With r2SCAN, we obtain for a Zn-on-Al substitution (site 2 of 3) in Al5 H1 O8 (P63mc, #186) (1 out of 10) a calculated largest gap near EF of 5.148 eV and a calculated energy separation between the highest filled and lowest empty states of 0.000 eV. Calculations on Al2 Ge2 Y1 (P-3m1, #164) with PBEsol yield an electronic density of states near the Fermi level (within about 0.4 eV) of 0.312 states/eV per atom. With PBEsol, we obtain for CaF2-type cobalt disilicide an electronic density of states near the Fermi level (within about 0.4 eV) of 0.341 states/eV per atom. Calculations on a neutral vacant N site in Ga2 N1 P1 (P3m1, #156) (36 atoms/cell) with PBE yield a mean outward relaxation of the nearest neighbours around the defect of -0.024 angstrom and a maximum host-atom displacement of 0.698 angstrom. With PBE, we obtain for the Al2 As1 In1 Lu2 (010) surface (Amm2, #38) (8.4 Å slab) an average nearest-neighbor distance of 2.767 angstrom, a film thickness (nucleus to nucleus) of 7.541 angstrom and a minimum interatomic distance of 2.620 angstrom. With PBEsol, we obtain for the (010) surface of BiSeI (Pnma) (8.4 Å film) a calculated band gap Eg of 1.82 eV. In the lab, bulk BiSeI (SbSI type, Pnma) shows a band gap of 1.32 eV. Calculations on a nanosheet of rhombohedral arsenic (number of layers: 1) with r2SCAN+rVV10 yield an IP of 5.57 eV. Calculations on the (10-10) surface of Ga3ScAl2N6 (P31m) (14.6 Å film) with PBEsol yield an electron affinity χ of 3.76 eV. Calculations on the Mo1 N2 V1 (11-20) surface (P-6m2, #187) (5.7 Å slab) with PBEsol yield a γ_surf of 2.41 J/m2. With LAK, we obtain for a Mn-on-Cu substitution in wurtzite copper(I) iodide (1 out of 18) (remark: doubtful: the moment doesn't fit the electron count, so bands are partly filled on this k-mesh) a calculated largest gap near EF of 2.027 eV and a calculated energy separation between the highest filled and lowest empty states of 0.000 eV. When undoped CuI (F-43m) is measured, the band gap is 2.95 eV (298 K). Calculations on a Fe-on-Ga substitution (site 3 of 4) in Al1 As3 Ga2 (P3m1, #156) (1 out of 12) with PBE (remark: doubtful: the moment doesn't fit the electron count, so bands are partly filled on this k-mesh) yield a calculated energy separation between the highest filled and lowest empty states of 0.000 eV. Calculations on the As2 Pd2 Sr1 (100) surface (P4/nmm, #129) (6.7 Å slab) with optB86b-vdW yield a work function of 4.20 eV.